MACE-MPA-0 (machine-learned potential) run on orthorhombic LaLuTa2N4O2 in #42 (remark: doubtful: the cell and its end members may not have kept one structure) finished: energy of mixing from LaTaN2O and LuTaN2O in the Fmmm structure = -0.672 meV/atom